Computed values

monoclinic hafnium dioxide, N interstitial paired with Ti on the Hf site, spin state with total moment 0 μB for defect charge +1 and 1 μB for defect charge 0, metastable form of the defect at charge +1; r²SCAN (remark: one charge is never the lowest (negative U); such energies were too low in their lab check); vertical emission energy if radiative (electron capture at charge +1): 2.33 eV; vertical photoionization energy (electron release from charge 0): 4.51 eV